the reaction CH3C(CH)O* → CH3C(C)O* + H* on Si-terminated MnP-type RhSi(011) (axes b < a < c) / optB88-vdW//rev-vdW-DF2 (remark: not checked against measurements) / energy of reaction with all species adsorbed separately: 0.81 eV